{"compound": "Ga2O", "space_group": "P63mc", "method": "PBEsol", "formation energy per atom [eV per atom]": -0.79, "experiment": "Ga2O (phase not stated): formation enthalpy -85 kcal/mol (298 K)"}